First-principles data

An O atom (bonded to 3 In and 1 Ga at 1.83 to 2.61 Å) in a-InGaZnO4 (low density, 5.24 g/cc) (no defects, quench #8) was studied in DFT (r2SCAN) (remark: such values missed their lab check; a learned potential made the glass), where its ¹⁷O C_Q equals -2.66 MHz and its EFG tensor asymmetry equals 0.58.